| Formula | Symmetry | Theory | Result |
|---|---|---|---|
| Bi8Ca4Pt3 | P-4m2, #115 | r2SCAN+rVV10 | Drude plasma frequency 4.39 eV; rms band velocity at the Fermi level 6.37 ×10⁵ m/s; ρ0λ product 18.7 ×10⁻¹⁶ Ω m²; min. plasma freq. 1.62 eV; maximum plasma frequency 5.25 eV; ρ0λ along the best axis 13.5 ×10⁻¹⁶ Ω m² |
| C2Cr3Ge | P63/mmc, #194 | DFT (r2SCAN) | Drude plasma frequency 3.53 eV; rms band velocity at the Fermi level 2.88 ×10⁵ m/s; ρ0λ product 13.2 ×10⁻¹⁶ Ω m²; min. plasma freq. 2.87 eV; maximum plasma frequency 3.81 eV; ρ0λ along the best axis 11.2 ×10⁻¹⁶ Ω m² |
| Fr2TaPo3O12 | R-3m | DFT (r2SCAN) | Drude plasma frequency 1.61 eV; rms band velocity at the Fermi level 3.16 ×10⁵ m/s; ρ0λ product 62.5 ×10⁻¹⁶ Ω m²; min. plasma freq. 1.55 eV; maximum plasma frequency 1.73 eV; ρ0λ along the best axis 47.4 ×10⁻¹⁶ Ω m² |
| Zr3Au2Al4 | C2/m | DFT (r2SCAN) | Drude plasma frequency 3.26 eV; rms band velocity at the Fermi level 4.05 ×10⁵ m/s; ρ0λ product 19.7 ×10⁻¹⁶ Ω m²; min. plasma freq. 2.68 eV; maximum plasma frequency 4.10 eV; ρ0λ along the best axis 14.2 ×10⁻¹⁶ Ω m² |
| Ag6BaSr5 | Cmmm, #65 | DFT (r2SCAN) | Drude plasma frequency 4.48 eV; rms band velocity at the Fermi level 5.47 ×10⁵ m/s; ρ0λ product 14.2 ×10⁻¹⁶ Ω m²; min. plasma freq. 4.40 eV; maximum plasma frequency 4.59 eV; ρ0λ along the best axis 13.9 ×10⁻¹⁶ Ω m² |
| CoGaMn2 | Imm2, #44 | DFT (r2SCAN) | Drude plasma frequency 2.08 eV; rms band velocity at the Fermi level 2.87 ×10⁵ m/s; ρ0λ product 35.2 ×10⁻¹⁶ Ω m²; min. plasma freq. 0.91 eV; maximum plasma frequency 2.95 eV; ρ0λ along the best axis 19.2 ×10⁻¹⁶ Ω m² |
| Au4Sn3 | I-43d, #220 | DFT (r2SCAN) | Drude plasma frequency 5.62 eV; rms band velocity at the Fermi level 8.04 ×10⁵ m/s; ρ0λ product 13.5 ×10⁻¹⁶ Ω m² |
| AuS6Ta2 | C2/m, #12 | r2SCAN+rVV10 | Drude plasma frequency 2.10 eV; rms band velocity at the Fermi level 3.79 ×10⁵ m/s; ρ0λ product 48.6 ×10⁻¹⁶ Ω m²; min. plasma freq. 0.54 eV; maximum plasma frequency 3.44 eV; ρ0λ along the best axis 18.9 ×10⁻¹⁶ Ω m² |
| Ni2Sr5Zn5 | C2/m, #12 | DFT (r2SCAN) | Drude plasma frequency 3.26 eV; rms band velocity at the Fermi level 3.95 ×10⁵ m/s; ρ0λ product 21.0 ×10⁻¹⁶ Ω m²; min. plasma freq. 2.96 eV; maximum plasma frequency 3.49 eV; ρ0λ along the best axis 18.2 ×10⁻¹⁶ Ω m² |
| Hf3TiRh2 | P4mm | DFT (r2SCAN) | Drude plasma frequency 3.95 eV; rms band velocity at the Fermi level 3.97 ×10⁵ m/s; ρ0λ product 13.7 ×10⁻¹⁶ Ω m²; min. plasma freq. 3.38 eV; maximum plasma frequency 4.20 eV; ρ0λ along the best axis 12.0 ×10⁻¹⁶ Ω m² |
| Ca2Ga2Ni4Y | C2/m, #12 | DFT (r2SCAN) | Drude plasma frequency 4.13 eV; rms band velocity at the Fermi level 4.35 ×10⁵ m/s; ρ0λ product 13.4 ×10⁻¹⁶ Ω m²; min. plasma freq. 3.08 eV; maximum plasma frequency 5.28 eV; ρ0λ along the best axis 9.15 ×10⁻¹⁶ Ω m² |
| AuBa2Ge3In4 | P-4m2, #115 | DFT (r2SCAN) | Drude plasma frequency 2.75 eV; rms band velocity at the Fermi level 4.84 ×10⁵ m/s; ρ0λ product 35.8 ×10⁻¹⁶ Ω m²; min. plasma freq. 1.11 eV; maximum plasma frequency 3.28 eV; ρ0λ along the best axis 26.0 ×10⁻¹⁶ Ω m² |